Computed values

Q: What does r2SCAN + spin-orbit coupling give for cubic MnNiCuIn (space group F-43m)?
A: The spin part of the magnetisation is 0.89 T.